[rev-vdW-DF2] Ag1 Pb1 Y1 in #194: calculated E_g = 0.0 eV
[WC] PtI3 in P321: calculated E_g = 0.0 eV
[OFR2] Au1 Pt2 Sn4 in #166: calculated E_g = 0.0 eV
[mTASK] C6H4ClNO in P21, -1% biaxial strain in the (100) plane: calculated E_g = 1.4 eV
[hybrid DFT (HSE06)] Be4 Cd1 S3 Te2 in #44: calculated E_g = 1.6 eV
[DFT (r2SCAN)] Hf1 O6 Pb2 Zr1 in #225: calculated E_g = 2.9 eV
[hybrid DFT (HSE06)] Co2 Fe1 Pt3 in #8: calculated E_g = 0.0 eV
[TM] As1 Au2 Sb1 Sr2 in #187: calculated E_g = 0.0 eV
[HSE06+D3(BJ)] Pt3SeS3Te2 in P3m1, P3m1 order with 33% unlike pairs: calculated E_g = 0.0 eV
[DFT (r2SCAN)] PuRh2 in Fd-3m: calculated E_g = 0.0 eV [measured: band gap = 0 eV (MgCu2 type, a metal, no gap)]
[rMS-RPBEl] In1 Mn1 Rh2 in #123, -2% biaxial strain in the (001) plane: calculated E_g = 0.0 eV
[GW (G0W0@r²SCAN)] Ag3 Na3 Sb2 in #166: calculated E_g = 0.7 eV